Calculated properties

- NbIrCo [P63/mmc], +3.6% uniaxial strain along [11-20], other dimensions held: HSE06 (remark: without LO-TO splitting) top zone-centre optical mode 232 cm^-1
- Sr2Au [I4/mmm]: r2SCAN intrinsic resistivity at 300 K 16.9 μΩ·cm
- BaLi2AgZn [I4mm]: PBEsol ΔHf -0.12 eV/atom
- Ca3Al2Te6 [R3], -3% biaxial strain in the (0001) plane: PBEsol+D3 E_strain 12.36 meV atom⁻¹, avg. in-plane stress (+ = tension) -1.858 GPa
- CSi3 [Cmcm]: MS2 DOS within ~0.2 eV of EF 0.062 states/eV per atom
- KLi2As [R-3m]: LDA electron band mass 0.17 mₑ
- WMoAl2 [Pm], on the lattice of WMoNi2: HSE06 (remark: doubtful) average Fermi velocity 5.892 10⁵ m/s
- BiIn2SbTe6 [Pm], +3% biaxial strain in the (001) plane, other dimensions held: r2SCAN+D3(BJ) computed energy band gap 0.41 eV